{"formula": "(001)-oriented polar orthorhombic Hf0.5Zr0.5O2 (space group Pca2_1) between short-circuited (110)-oriented molybdenum electrodes", "case": "8 cation planes thick, ordered alloy, bcc Mo strained to fit the film, abrupt single-domain model, polarization counted from cubic fluorite, with Ti in place of all the outermost cations at its top interface, polarized toward the top interface, planes counted from the interface that the polarization points away from", "xc": "r²SCAN+rVV10", "remark": "not checked against measurements", "out-of-plane polar off-centering of cations relative to anions in cation plane 2 [Å]": 0.29, "out-of-plane polar off-centering of cations relative to anions in cation plane 3 [Å]": 0.31, "out-of-plane polar off-centering of cations relative to anions in cation plane 4 [Å]": 0.31, "out-of-plane polar off-centering of cations relative to anions in cation plane 5 [Å]": 0.32, "out-of-plane polar off-centering of cations relative to anions in cation plane 6 [Å]": 0.32, "out-of-plane polar off-centering of cations relative to anions in cation plane 7 [Å]": 0.33}
{"formula": "MFM capacitor at 0 V (ferroelectric: Pca21 Hf0.5Zr0.5O2 (001), both electrodes: W (001))", "case": "8 cation planes thick, ordered alloy, bcc W strained to fit the film, abrupt single-domain model, polarization counted from cubic fluorite, planes counted from the interface that the polarization points away from", "xc": "r²SCAN+rVV10", "remark": "not checked against measurements; the electrode is strained by up to 5.2%", "out-of-plane polar off-centering of cations relative to anions in cation plane 2 [Å]": 0.30, "out-of-plane polar off-centering of cations relative to anions in cation plane 3 [Å]": 0.31, "out-of-plane polar off-centering of cations relative to anions in cation plane 4 [Å]": 0.30, "out-of-plane polar off-centering of cations relative to anions in cation plane 5 [Å]": 0.31, "out-of-plane polar off-centering of cations relative to anions in cation plane 6 [Å]": 0.31, "out-of-plane polar off-centering of cations relative to anions in cation plane 7 [Å]": 0.32}